Computed values

Compound, Space group, System, Method, Remark, Result
CoAg2Al2, I4mm, "In substituting for Al (12-fold site), 1 in 10", GGA-PBEsol, -, density of states within about 0.4 eV of the Fermi level 0.502 states/eV per atom; spin polarisation near the Fermi level -7.87 %; net spin moment of the cell 2.026 μB; largest spin moment on one atom 0.463 μB
Hf2 In1 Zn3, #69, "Hf_In (q = 0) defect, calculated in a cell of 36 atoms", r²SCAN, -, mean outward shift of the defect site's first shell of neighbours 0.008 Å; largest shift of a host atom 0.134 Å
Co1 Ru1 V6, #200, "Ir_Co defect, substituted fraction x = 1/4", LDA, -, density of states within about 0.4 eV of the Fermi level 0.904 states/eV per atom
nickel orthosilicate, #227, "Na_Si defect, substituted fraction x = 1/8", rev-vdW-DF2, -, net spin moment of the cell 29 μB; largest spin moment on one atom 1.551 μB
Ir2PdGa3, P4/mmm, "(101) surface, 8.4 Å film", r²SCAN, -, calculated band gap 0.00 eV
Cr1 Mn3 V4, #123, "W_Cr defect, substituted fraction x = 1/4", r²SCAN, -, substitution energy 0.31 eV
delafossite copper aluminum oxide, #166, "P_Al defect, substituted fraction x = 1/16", r²SCAN, -, lattice constant a 2.862 Å; lattice constant c 16.99 Å; mean distance from the doped site to its 6 nearest neighbours 2.028 Å; change in volume per atom 1.522 %
Ni4Cu3Zn, I4/mmm, "(100) surface, 5.9 Å film", HISS, "doubtful: the cells may be in different spin or electronic states, so their differences needn't come from the stated change", work function 4.90 eV
Fe5Ge, P-3m1, "(11-20) surface, 4.0 Å film", r²SCAN, -, net magnetic moment 2.36 μB/atom
potassium hexabromoosmate(110), #12, thickness t = 5.9 Å, r²SCAN, -, electron affinity 5.13 eV
Ga1 Pt2 Y1(11-20), #194, thickness t = 10.8 Å, r2SCAN-L, -, density of states within about 0.2 eV of the Fermi level 0.463 states/eV per atom
Pd1 Ta5, #2, -, HSE, -, calculated band gap 0.00 eV
HfZrPd2Cu2Al2, P-4m2, "neutral Hf vacancy, 32-atom cell, from the pure elements", PET-MAD-S 1.6 (machine-learned potential), -, formation energy 1.42 eV
SrAu2Al2, P4/nmm, "(100) surface, 8.9 Å film", PET-MAD-S 1.6 (machine-learned potential), -, surface energy 0.97 J/m2
As2 Co1 O6(11-20), #162, thickness t = 9.6 Å, HISS, not the ground state, net magnetic moment 0.33 μB/atom
Ag8 Au1 In3, #156, -, HSE, doubtful, density of states within about 0.4 eV of the Fermi level 0.206 states/eV per atom
Ag2 Al2 Cd1 In1 Sc2, #65, -, PET-MAD-S 1.6 (machine-learned potential), -, volume 19.3 Å³/atom
magnesium germanide(10-10), #189, thickness t = 6.2 Å, r²SCAN, -, mean distance to the nearest neighbour 2.679 Å; distance between the film's outermost nuclei 4.580 Å; shortest distance between two atoms 2.628 Å
Ag1 Au1 In4, #123, "Cd_Ag defect, substituted fraction x = 1/4", r²SCAN, doubtful, substitution energy 0.22 eV
HgZn3Te4, P1, "Se substituting for Te (site 4 of 4), 1 in 16", r²SCAN, -, substitution energy -0.26 eV
CoMg8, P-62m, -, r²SCAN, -, volume 20.4 Å³/atom
Al1 As4 Ga1 In2, #121, "In_i (q = 0) defect, 40-atom supercell, elemental reference states", HSE, doubtful: it includes the strain energy of another functional's geometry, formation energy 2.89 eV
Co4 Mn1 Ru1, #38, -, SevenNet-l3i5 (machine-learned potential), -, bulk modulus 105 GPa
palmierite-type strontium orthovanadate, -, "Al_V defect, substituted fraction x = 1/8", r²SCAN, doubtful: two programs disagree under PBEsol, substitution energy 5.08 eV